Computed values

ωB97M-V//ωB97X-D3(BJ) gives gaseous ZrCl4(NCMe) (name: (acetonitrile)tetrachlorozirconium) an energy of the relaxed, rearranged anion relative to the anion at the neutral geometry of -0.67 eV.